Computed values

alpha-quartz germanium dioxide (space group P3<sub>1</sub>21), hydrogen–vacancy complex (H<sub>i</sub>–Vac<sub>Ge</sub>), defect charge -3, C1 point symmetry
functional: PBEsol at r2SCAN's lattice
length of the H–O bond at the defect center in a supercell of 72 lattice sites with single-k-point sampling: 1.123 Å
r(H···O) (defect H to nearest acceptor it faces, 72-site cell, 1×1×1 k-mesh): 1.339 Å

θ-Al2O3 (space group C2/m), interstitial H, charge +1, Cs symmetry
functional: r2SCAN
d(H–O) at the defect: 0.974 Å
d(H···O) from the defect H to the closest acceptor it faces: 2.159 Å
total spin magnetic moment: 0 μB